Calculated properties

At the G0W0@ωB97X-D3(BJ)//ωB97X-D3(BJ) level, gaseous Cr(CO)5(PH3) (name: pentacarbonyl(phosphine)chromium) (remark: not checked against measurements) shows a vertical ionization energy from occupied level 7 (counted from the HOMO, degenerate levels as one) of 14.7 eV, a vertical ionization energy from occupied level 8 (counted from the HOMO, degenerate levels as one) of 15.3 eV, a vertical ionization energy from occupied level 9 (counted from the HOMO, degenerate levels as one) of 15.8 eV, a vertical ionization energy from occupied level 10 (counted from the HOMO, degenerate levels as one) of 16.5 eV, a vertical ionization energy from occupied level 11 (counted from the HOMO, degenerate levels as one) of 18.6 eV and a vertical ionization energy from occupied level 12 (counted from the HOMO, degenerate levels as one) of 19.3 eV.